First-principles data

compound; space group; case; theory; remark; E_vac − E_F [eV]
Fe4Hf5Pd(101) surface; P4/mmm; 9.1 Å film; HSE12s; doubtful; 3.96
BNbW(001) surface; Cmcm; 7.9 Å film; MGGAC; -; 3.88
In2ScY2(100) surface; P4/mbm; 3.9 Å film; r²SCAN; -; 3.23
Au2Ca7Pd2(010) surface; Imm2; 15.2 Å film; r²SCAN; -; 3.06
TiNiSi-type GeMnNi(010) surface; -; 3.6 Å film; N12; -; 4.08
indium monobismuthide; -; (010)-oriented film, about 8 Å thick (on the ordered crystal's own axes), with Tl for the outermost In; r²SCAN; doubtful; 4.22
NbPd2(110) surface; I4/mmm; 9.4 Å film; r²SCAN; -; 4.70
V4Rh; C2/m; (010) surface, 4.1 Å film; r²SCAN; -; 4.51
Mg2YPd4Al; R-3m; (11-20) surface, 9.0 Å film; HSE; -; 3.85
AuPt2Sr6(11-20) surface; P-31m; 11.1 Å film; HSE; -; 2.61
O6Ru2Zn(001) surface; P4_2/mnm; 9.1 Å film; GGA-PBEsol; -; 5.51
GeLaNRu2(100) surface; Cmcm; 5.9 Å film; HSE; -; 3.92
Al3CuGe2Mg3(10-10) surface; P-62m; 11.6 Å film; DFT-LDA; -; 4.04
AlGa5Mg6(001) surface; Immm; 12.8 Å film; r²SCAN; -; 3.81
AuPt2Ru(11-20) surface; R-3m; 6.9 Å film; SOGGA; -; 5.00
HfZr4C4N; I4/mmm; (110) surface, 4.6 Å film; HSE; -; 2.63
Hf3O(11-20) surface; P6_322; 11.0 Å film; HSE; -; 3.37
PtRh(10-11) surface; R-3m; 7.0 Å film; GGA-PBEsol; -; 5.48
CaIn2Pd4; -; (100)-oriented film, about 8 Å thick (on the ordered crystal's own axes), with Pb for the outermost In; HISS; -; 4.20
mitrofanovite Pt3Te4(11-20) surface; -; 8.0 Å film; MS-B86bl; -; 4.64
EuHg3; P63/mmc; (0001) surface, 5.0 Å film; r²SCAN; not the ground state; 3.52
Ge2MgRu2(100) surface; I4/mmm; 8.4 Å film; MS-B86bl; -; 4.37
MgZrSb; -; (100) film, about 11 Å thick (on the ordered crystal's own axes), with Zn for the outermost Mg; HSE; -; 3.95
niobium(IV) sulfide; R-3m; 2D sheet, 1 layer; DFT-LDA; -; 5.55
Y4ScSb5; I4/m; (100) surface, 19.1 Å film; GGA-PBEsol; -; 4.22
ZrNCl; -; C substituting for N in a sheet, 1 in 8; optB88-vdW; doubtful; 6.73
Al2AsBP2(100) surface; I-4m2; 5.5 Å film; GGA-PBEsol; doubtful; 5.12
GeLa3S2(001) surface; Immm; 12.5 Å film; HSE; -; 2.01
CuSb2U(100) surface; P4/nmm; 8.6 Å film; r²SCAN; -; 4.08
ordered InAs0.5Sb0.5(100) surface; C2/m; 13.5 Å film; MS-PBEl; -; 4.01
BiGa2Sn2(100) surface; P4/mbm; 12.8 Å film; DFT-LDA; -; 4.32
neptunium(100) surface; P4/nmm; 11.4 Å film; MS-B86bl; -; 3.39